[r2SCAN+rVV10] rhombohedral CsScSe2 (R-3m), gap: own, wavelength: 589, thickness: 500: double refraction for 589 nm light = 0.307
[r²SCAN] LiLaSnAs (P4/nmm): average volume per atom = 24 Å^3/atom
[r²SCAN] tetragonal HfOF2 (P4/mmm): net spin moment = 0.0 μB/atom
[GGA-PBEsol] rhombohedral Th2SiP (R-3m): E_form = -1.1 eV per atom
[r²SCAN] tetragonal Li2BeCl4 (I-42m): average volume per atom = 22 Å^3/atom
[HSE] trigonal GaAlN2 (P3m1): theoretical direct gap Eg^dir = 4.21 eV
[r2SCAN+rVV10] monoclinic ThCBr (C2/m): spectral width of the transparent region above the lowest plasmon frequency = 0.00 eV, width of the photon-energy interval showing hyperbolic behaviour = 1.15 eV, C* = 13, L* = 60, CIELAB red–green component = 1, CIE b* = 13
[r2SCAN+rVV10] monoclinic HgZnCr2O8 (Pm): theoretical density = 5.50 g/cm3, energy relative to competing phases = 51 meV/atom, cohesive energy per atom = 4.26 eV per atom